Simulation summary

Q: What does r²SCAN+rVV10 give for PtTlPb (F-43m, No. 216)?
A: The volume is 24.6 Å³ per atom.

Task: estimate the r²SCAN result for Mo6Os7Ir2N3 (Pmm2, No. 25).
Answer: shear modulus 220 GPa and Young's modulus 551 GPa